A neutral iridium antisite on the zinc site (Ir_{Zn}) in Ca₂Ir₄ZnGa₃ intermetallic (P-4m2) (40-atom simulation cell, with respect to the elemental phases) was studied in DFT-HSE06 (remark: doubtful: it includes the strain energy of another functional's geometry), where its defect formation energy equals 1.23 eV.
Within PBEsol+D3(BJ), tin on the magnesium site (Sn_{Mg}) (site 2 of 3) in Mg₇In intermetallic (P-6m2) (4.76% Sn substitution) is found to have a density of states within about 0.4 eV of the Fermi level of 0.421 states/eV per atom.
Scandium on the zirconium site (Sc_{Zr}) in ZrMnFeP₂ (zirconium manganese iron phosphide) (I-4m2) (1 out of 5) was studied in DFT-r2SCAN, where its substitution energy equals -0.29 eV.
Within SevenNet-0 (machine-learned potential), SrGaTaO₅ (strontium gallium tantalum oxide) (C2/c) is found to have a volume of 14.1 Å³/atom.
Within DFT-HSE06, a neutral missing antimony atom (v_{Sb}) (site 1 of 5) in Ga₂Al₄AsSb₅ (C2) (36-atom supercell) (remark: doubtful: a hybrid seldom loses a moment, so this one has probably kept a false state from its start) is found to have a calculated widest gap near the Fermi level of 0.526 eV, a calculated gap between filled and empty levels of 0.000 eV, a net spin moment of the cell of 0.000 μB and a largest spin moment on one atom of 0.000 μB.
PbBi2O6 (P-31m) was studied in DFT-r2SCAN, where its shear modulus (Hill average) equals 36.68 GPa, its Young's modulus (Hill average) equals 96.46 GPa, its elastic constant C11 equals 184.0 GPa, its elastic constant C12 equals 101.3 GPa, its elastic constant C13 equals 56.34 GPa and its elastic constant C33 equals 81.80 GPa.
AuCu₂GaTe₄ (gold copper gallium telluride) (I-42m) was studied in DFT-r2SCAN, where its density of states within about 0.4 eV of the Fermi level equals 0.525 states/eV per atom.
Within DFT-r2SCAN, a neutral Ti vacancy in TiGeO4 (I41md) (48-atom cell, from the pure elements) is found to have a defect formation energy of 16.38 eV.
HfTaGe (hafnium tantalum germanide) (P4/nmm) was studied in PET-MAD-S 1.6 (machine-learned potential), where its elastic constant C11 equals 155.1 GPa, its elastic constant C12 equals 206.6 GPa, its elastic constant C13 equals 68.11 GPa, its elastic constant C33 equals 322.1 GPa and its elastic constant C44 equals 66.84 GPa.
A neutral lead antisite on the tellurium site (Pb_{Te}) in Pb₄S₃Te (Amm2) (32-atom simulation cell, with respect to the elemental phases) was studied in PET-OMat-S (machine-learned potential), where its defect formation energy equals 2.34 eV.
Within MACE-MPA-0 (machine-learned potential), CaFeCoC₂ (calcium iron cobalt carbide) (I-4m2) is found to have an energy of formation of -0.12 eV/atom.
The (1 0 0) surface plane of BaPtGa intermetallic (P4/nmm) (9.3-Å-thick slab) was studied in rev-vdW-DF2, where its density of states within about 0.2 eV of the Fermi level equals 0.720 states/eV per atom.
Within DFT-PBEsol, a neutral missing rhodium atom (v_{Rh}) in RhPt intermetallic (P4/nmm) (32-atom supercell) is found to have a density of states within about 0.4 eV of the Fermi level of 1.419 states/eV per atom.
Within DFT-r2SCAN, a (110) film of Sc3AuAl2 (about 10 Å thick, with Zn for the outermost Al) is found to have a work function of 3.68 eV.
Within DFT-HSE06, the (1 1 0) surface plane of CrPd₄Au₄ intermetallic (I4/mmm) (11.9-Å-thick slab) (remark: not the ground state) is found to have a density of states within about 0.2 eV of the Fermi level of 0.244 states/eV per atom, a spin polarisation near the Fermi level of 0.75 % and a largest spin moment on one atom of 3.644 μB.
HfTiPt₂Se₈ (hafnium titanium platinum selenide) (C2) was studied in HSE06+D3(BJ), where its calculated band gap equals 0.80 eV.
Within DFT-r2SCAN, SnGe₈Si₃ (P3m1) is found to have a lattice constant a of 4.010 Å and a lattice constant c of 19.85 Å.
Within HSE06+D3, a sheet of PdPS (Pbcn) (1 layer) is found to have a cleavage energy of 0.43 J/m2.
Within SCAN, a neutral iron antisite on the platinum site (Fe_{Pt}) in Zr₂FePtSb₂ (zirconium iron platinum antimonide) (I-42d) (24-atom supercell) is found to have a largest spin moment on one atom of 1.735 μB.
Within PET-MAD-S 1.6 (machine-learned potential), CsAgBr₂ (cesium silver bromide) (P4/nmm) is found to have an energy of formation of -1.36 eV/atom.
Within DFT-r2SCAN, MgZnSSe (Cm) is found to have a volume of 22.7 Å³/atom.
Within DFT-PBEsol, CdHgTe₂ (cadmium mercury telluride) (P3m1) is found to have a calculated gap between filled and empty levels of 0.000 eV.
The (10-10) surface plane of K₂AgNiBr₆ (potassium silver nickel bromide) (R-3) (6.3-Å-thick slab) was studied in DFT-PBEsol, where its largest spin moment on one atom equals 1.451 μB.
Within SevenNet-0 (machine-learned potential), TiCo₆Sn₆ intermetallic (P6/mmm) is found to have an elastic constant C44 of 35.99 GPa, a Poisson's ratio (Hill average) of 0.363, a longitudinal speed of sound in a polycrystal of 4.730 km/s, a transverse speed of sound in a polycrystal of 2.196 km/s and an elastic Debye temperature of 291.8 K.